DFT (r2SCAN) gives CaAg2SnF8 (P2/m) an effective mass of holes in the b direction of 7.1 m_0 and a hole effective mass along c of 10 m_0.